First-principles data

According to r²SCAN+rVV10, the reaction Si-H + NH3 → Si-NH2 + H2 of one molecule with one Si-H bond in amorphous hydrogenated silicon-rich nitride (SiN:H) with 13 atomic percent hydrogen (simulation cell Si52N56H16) (at one 1.49 Å bond picked as typical, with the attacked Si bonded to 1 H, 2 N and 1 Si, and the leaving H to 1 Si, with the molecule beside it, before it reacts) (remark: the glass is a bond-switching model) has a r(Si_attacked–H_leaving) of 1.55 Å, a Si–N_mol distance at the attacked Si of 1.98 Å, a N–H distance (N from the molecule, H the transferred atom) of 1.02 Å and a d(H_leaving–H_transferred) of 2.23 Å.

At the r²SCAN+rVV10 level, the reaction Si-H + HCl → Si-Cl + H2 of one molecule with one Si-H bond in hydrogenated amorphous silicon carbonitride (SiCN:H) with 21% H (modelled as Si46N32C26H28) (at one 1.49 Å bond picked as typical, with the attacked Si bonded to 1 H, 1 N and 2 C, and the leaving H to 1 Si, with the molecule beside it, before it reacts) (remark: the glass is a bond-switching model; other bonds change too) shows a r(Si_attacked–H_leaving) of 1.47 Å, a Si–Cl_mol distance at the attacked Si of 3.63 Å, a Cl–H distance (Cl from the molecule, H the transferred atom) of 1.29 Å and a d(H_leaving–H_transferred) of 2.13 Å.